First-principles data

crystal	case	theory	remark	Ba segregation energy, middle-of-film reference, negative if energetically favored [eV per Ba]
unsupported 6-cation-layer HfO2 (001) slab cleaved from the monoclinic P21/c phase	2×1 cell, bare, doped with 1 Ba for Hf and 1 O vacancy per 53 Å² cell, dopants in the outermost cation layer	one-shot HSE06 on r2SCAN+rVV10 orbitals and geometries	the same calculation in r2SCAN+rVV10 missed its lab check; includes a lasting rearrangement of the host	-3.961